Calculated properties

Calculations on interstitial O near the interface of amorphous HfO2 on amorphous InGaZnO4 (3.8 Å into the amorphous HfO2 from interface 1, bonded to 3 Hf at charge +2, bonded to 1 Ga + 2 Hf + 1 In at charge -2) with TASK (remark: one site in one model; shallow levels aren't counted; a charge that is stable in HSE06 wasn't tried in r2SCAN; the defect moves or rebonds away from this site; its depth differs with its charge) yield a lowest-formation-energy charge state with the Fermi level at the valence band edge of amorphous InGaZnO₄ of 2 e and a stable defect charge for the Fermi level at the bottom of the conduction band of amorphous InGaZnO₄ of -2 e.

Calculations on O_i point defect near the interface of a-SiO₂ on a-InGaZnO₄ (depth of 1.8 Å in amorphous SiO₂ from interface 1, 2 Si neighbor(s) in charge state +2, 2 Si neighbor(s) in charge state -2) with TASK (remark: one site in one model; shallow levels aren't counted; includes a wider rearrangement of the stack; the defect moves or rebonds away from this site; its depth differs with its charge) yield a lowest-formation-energy charge state with the Fermi level at the valence band edge of amorphous InGaZnO₄ of 2 e and a stable defect charge for the Fermi level at the bottom of the conduction band of amorphous InGaZnO₄ of -2 e.